r2SCAN+U+rVV10 run on GaCrF3 (space group P-1) finished: B/G ratio = 1.38, longitudinal acoustic velocity = 2.61 km/s, transverse acoustic velocity = 1.58 km/s, mean sound velocity vm = 1.75 km/s, Debye temperature = 212 K, lower limit of lattice thermal conductivity = 0.53 W m-1 K-1